Formula  Space group  Method  Result
Na2AuBi  Cmcm, orthorhombic  r²SCAN+rVV10  ρ 7.25 g/cm³; E_hull (compound itself excluded from the hull) -18 meV per atom; cohesive energy Ec 2.56 eV per atom
K2Ca(OH)2Se·6H2O  P4mm, tetragonal  r²SCAN+rVV10  theoretical band gap Eg 3.2 eV